1. Y2Cu2Ga (Cmmm): AM05 (remark: doubtful: it includes the strain energy of another functional's geometry) formation energy -0.38 eV/atom
2. tetragonal Zr4RhGa (No. 124): PET-OMat-S (machine-learned potential) formation energy -0.51 eV/atom
3. monoclinic Bi8TeSe3O2 (No. 6): rev-vdW-DF2 formation energy -0.39 eV/atom
4. monoclinic Cu4CdSnS6 (No. 10): MS-PBEl (remark: doubtful: it includes the strain energy of another functional's geometry) formation energy -0.07 eV/atom
5. monoclinic VTaS4 (No. 13): r2SCAN meta-GGA formation energy -1.02 eV/atom
6. rhombohedral CaTlInPbCl6 (No. 146): SCAN (remark: doubtful: it includes the strain energy of another functional's geometry) formation energy -1.61 eV/atom
7. trigonal InAl6BN8 (No. 156): r2SCAN meta-GGA formation energy -1.20 eV/atom
8. monoclinic Ti3C2O (No. 12): TM (remark: doubtful: it includes the strain energy of another functional's geometry) formation energy -1.61 eV/atom
9. tetragonal Zr4ZnCd (No. 129): mBEEF (remark: doubtful: it includes the strain energy of another functional's geometry) formation energy -0.17 eV/atom
10. orthorhombic dicobalt carbide (No. 60): HSE06 hybrid DFT formation energy 0.63 eV/atom; vs experimental value: Co2C (Pnnm): formation enthalpy 16.7 kJ/mol (298 K)
11. trigonal Rh5Co (No. 164): HSE06 hybrid DFT (remark: doubtful) formation energy -0.04 eV/atom
12. triclinic CaGaAlSe2TeS (No. 1): PET-OMAD-S+D3(BJ) (machine-learned potential) formation energy -0.99 eV/atom
13. orthorhombic In3B3N4As2 (No. 38): r²SCAN+rVV10 formation energy -0.01 eV/atom
14. orthorhombic B3Al4As6Bi (No. 44): HSE06 hybrid DFT (remark: doubtful: it includes the strain energy of another functional's geometry) formation energy -0.09 eV/atom
15. Nb2GaAl3 (R-3m): HSE06 hybrid DFT formation energy -0.32 eV/atom
16. monoclinic Y2CoIr2Rh (No. 12): RPA@r²SCAN formation energy -0.69 eV/atom
17. trigonal PbCdSnS3 (No. 156): PET-OMAD-S (machine-learned potential) formation energy -0.52 eV/atom
18. rhombohedral PbLaPSe (No. 160): LAK formation energy -1.32 eV/atom
19. monoclinic Ru2CuAl (No. 10): MACE-MPA-0 (machine-learned potential) formation energy -0.07 eV/atom
20. orthorhombic Cu4AlGa (No. 47): HSE06 hybrid DFT formation energy -0.17 eV/atom
21. orthorhombic Fe5Pb (No. 65): GGA-PBEsol formation energy 0.32 eV/atom
22. Ti2NbB4 (Immm): r2SCAN meta-GGA formation energy -0.95 eV/atom
23. trigonal Sr2In6Cd (No. 164): HSE06 hybrid DFT (remark: doubtful: it includes the strain energy of another functional's geometry) formation energy -0.36 eV/atom
24. TaTiC (R3m): SevenNet-l3i5 (machine-learned potential) formation energy -0.64 eV/atom